First-principles data

Task: estimate the r2SCAN result for MnCuSn4 (space group P4/mcc).
Answer: bulk modulus B 57 GPa

Task: estimate the r2SCAN+DMFT at 600 K with no U on the anions result for rhombohedral Mg4Ni6Ge2AsO16 (space group R3m, No. 160) (double counting: following, bands: r2scan, kelvin: 600, wavelength: 5000).
Answer: paramagnetic gap from the DMFT optics calculation 0.0 eV, 5000 nm optical reflectivity within DMFT 89 %, absorption coefficient at a wavelength of 5000 nm from dynamical mean-field theory 19.0 per μm, conductivity spectral weight from 0 to 0.5 eV in DMFT, normalised to its band-theory value 59 %, α_sol (flat metal surface, DMFT) 85 % and visible light transmittance of a 10 nm metal film (DMFT) 95 %

Q: What does r2SCAN give for NbP (space group I41md) (remark: only rough, in a semimetal)?
A: The ωp,mid/ωp,max (principal values) is 1.

Q: What does r2SCAN give for orthorhombic Fe5Ir3 (space group Cmmm, No. 65)?
A: The bulk modulus B is 237 GPa.

Task: estimate the G0W0 with spin-orbit coupling result for monoclinic PbSn3O8 (space group P2/m, No. 10).
Answer: theoretical bandgap 2.22 eV

Task: estimate the r2SCAN result for the (10-10) surface of CaMg4SnBi2 (space group P63/mmc).
Answer: ionisation energy 3.40 eV

Q: What does r2SCAN give for KNa2Pb3Mg3In3Se12 (space group P2/m)?
A: The static relative permittivity is 34.4.

Q: What does HSE06+D3 give for tetragonal germanium diselenide (GeSe2) (space group I41/acd, No. 142)?
A: The net spin moment is 0.00 μB/atom.